| Crystal | Case | Method | Nearest-neighbour distance from the molecule's C to surface Ru [Å] | Height of the precursor's Ru relative to the undisturbed layer's topmost non-H atom [Å] | net QTAIM (Bader) charge of the adsorbed species [e] |
|---|---|---|---|---|---|
| bare Ru(0001) slab | tricarbonyl(trimethylenemethane)ruthenium adsorbed on a full inhibitor layer of 2,2,6,6-tetramethyl-3,5-heptanedione (enol) (bound by Hthd → C11H19O2* + ½ H2; 1.9 per nm²), less one molecule per cell,, 1.57 nm² cell | r2SCAN+rVV10 | 2.40 | -0.7 | -0.20 |